Simulation summary

[r2SCAN] Hf4SiC2 (space group P21/m), B substituting for C, 1 in 8: a = 3.387 Å, cell parameter along the b axis = 11.56 Å, lattice parameter c = 5.814 Å, mean dopant–neighbour distance over the 6 closest atoms = 2.350 Å, ΔV_atom/V_atom = 0.923 %
[MACE-MPA-0 (machine-learned potential)] hexagonal BaCu2Si(10-10) (space group P6_3/mmc, no. 194), 3.6 Å thick film: surface energy per unit area = 1.01 J/m²
[PBEsol] tetragonal YbRu2Ge2 (space group I4/mmm, no. 139), V_Ge^{0} center, simulation box of 25 atoms (remark: doubtful): electronic DOS in a window of about ±0.4 eV centered on the Fermi energy = 3.181 states/eV per atom
[HSEsol] Pd4Si, slab cut parallel to the (101) plane, thickness ≈ 9 Å, Au substituted for the outermost Pd: electronic DOS in a window of about ±0.2 eV centered on the Fermi energy = 0.276 states/eV per atom
[PET-MAD-S 1.6 (machine-learned potential)] Zr5TaRu8Ga2 (space group P2/m): volume per atom = 16.2 Å³ per atom
[PET-OMAD-S (machine-learned potential)] ZrAlNb2C3 (space group Cm): isotropic aggregate VS = 4.019 km/s, elastic Debye temperature θD = 570.8 K
[PBEsol] tetragonal BaPdZnSb2(110) (space group P4/nmm, no. 129), 7.1 Å thick film: calculated VBM–CBM gap = 0.00 eV
[r2SCAN] B1 hafnium nitride, Pd_Hf center, 1 out of 16: electronic DOS in a window of about ±0.4 eV centered on the Fermi energy = 0.280 states/eV per atom
[MACE-MPA-0 (machine-learned potential)] monoclinic Nb10CuRh (space group C2/m, no. 12): G_VRH = 46.73 GPa, aggregate Young's modulus Y (VRH) = 129.3 GPa, highest zone-center phonon frequency of the computed cell = 220.2 cm-1, Poisson's ratio (Hill) = 0.383, longitudinal sound velocity vl (polycrystalline) = 5.316 km/s, isotropic aggregate VS = 2.312 km/s
[r2SCAN] orthorhombic Cs2GeAs2 (space group Ibam, no. 72), Te_As center, 1 out of 12: calculated largest gap near EF = 0.561 eV, calculated energy separation between the highest filled and lowest empty states = 0.340 eV
[LDA] triclinic Pb7S4Se3 (space group P1, no. 1), Se_Pb^{0} center (site 3 of 7), simulation box of 28 atoms: calculated energy separation between the highest filled and lowest empty states = 0.000 eV
[HSE06] ZnSiPAs (space group I212121), Te substituting for P, 1 in 8: calculated largest gap near EF = 1.628 eV, calculated energy separation between the highest filled and lowest empty states = 0.000 eV
[LDA] HfTi2C (space group Cmmm), (100) surface, 4.6 Å film: work function = 4.16 eV
[HSE06] tetragonal Tl4InBr5(110) (space group I4/m, no. 87), 7.3 Å thick film: mean distance to the closest neighbouring atom = 3.130 Å, slab thickness between the outermost nuclei = 5.662 Å, min. internuclear distance = 3.103 Å
[r2SCAN] fluorite-type uranium dinitride(111), 15.1 Å thick film: surface energy per unit area = 1.20 J/m²
[LDA] trigonal CaMgCu (space group P31m, no. 157), V_Mg^{0} center, simulation box of 27 atoms: electronic DOS in a window of about ±0.4 eV centered on the Fermi energy = 0.601 states/eV per atom
[PBEsol] monoclinic ordered Cd0.25Zn0.75S0.5Te0.5 (space group Pm, no. 6), Te_Cd^{0} center, 32-atom simulation cell, with respect to the elemental phases: E_form = 2.27 eV
[HSE06] monoclinic Y5ScN6(010) (space group C2/m, no. 12), 5.1 Å thick film: E_vac − E_CBM = 2.45 eV
[HSE12] monoclinic Al2SeSTe (space group Cc, no. 9): median ħω of optical transitions = 6.769 eV
[r2SCAN] tetragonal Ra2ZrO4 (space group I4/mmm, no. 139), V_Zr^{0} center, simulation box of 35 atoms: average outward breathing displacement of the defect's nearest neighbours = 0.226 Å, maximum change in position of a host atom = 0.406 Å
[PBEsol] VRhNiZn (space group P4mm), (110) surface, 3.8 Å film: electronic DOS in a window of about ±0.2 eV centered on the Fermi energy = 1.078 states/eV per atom
[r2SCAN+SOC] tetragonal LaPt2Zn4(001) (space group P4_2/mnm, no. 136), 10.5 Å thick film: work function = 3.98 eV
[r2SCAN+rVV10] rhombohedral CuCoS2(11-20) (space group R-3m, no. 166), 14.9 Å thick film: VBM depth below vacuum = 5.61 eV
[MACE-MPA-0 (machine-learned potential)] Al3PAs2 (space group P63mc): lowest Γ-point phonon frequency excluding acoustic modes (imaginary reported as negative) = 45.86 cm-1